Simulation summary

We ran DFT-PBEsol on the band of the Si-O stretch of OH bonded to Si (mixed with the motion of the slab's own bonds; the higher in wavenumber of 2 such; 5 modes per cell) on α-quartz SiO2(10-10) with 7.6 vicinal silanols per nm² (1.3 nm² cell) (remark: not checked against measurements) and found that its infrared intensity (per cell, field normal to the surface) is 430 km/mol.

We ran r²SCAN+rVV10 on the band of the Si-Cl stretch of Cl bonded to Si (mixed with the motion of the slab's own bonds; 2 modes per cell) at the reacting site after the step SiH2Cl2(g) → SiH2Cl* + Cl* (at the two atoms of one dimer (bare Si and bare Si)) on otherwise H-covered Si(001)-2×1 (2.4 nm² cell) (remark: not checked against measurements; this method's intensities are noisy on Si and Ge, and weak ones by twofold or more; the product may have lower forms) and found that its infrared intensity (per cell, field normal to the surface) is 35 km/mol.